Simulation summary

Within r²SCAN ΔSCF on r²SCAN+rVV10 geometries, a C atom (bonded to H, 2 C and Ru; one of 10 alike) of intact adsorbed RuCp2 on bare amorphous InGaZnO4 (coverage 0.86 per nm²) (remark: not checked against measurements; one small patch, and a learned potential made the glass; a bond of the surface opens) is found to have a core-level C 1s binding-energy shift (relative to C bonded to H, 2 C and Ru in gaseous RuCp2) of 1.20 eV, an initial-state part of the C 1s shift (relative to C bonded to H, 2 C and Ru in gaseous RuCp2) of 2.28 eV and a final-state (screening) part of the C 1s shift (relative to C bonded to H, 2 C and Ru in gaseous RuCp2) of -1.08 eV.
Within r²SCAN+rVV10, HCl-adsorbed α-quartz SiO2(0001) (1.4 molecules/nm², initially bare with Si–O–Si termination) (1.44 nm² cell) (remark: a rebuilt layer, which a real surface needn't reach) is found to have a change in the vacuum level from the unmodified surface, with potentials aligned deep in the slab of -0.22 eV.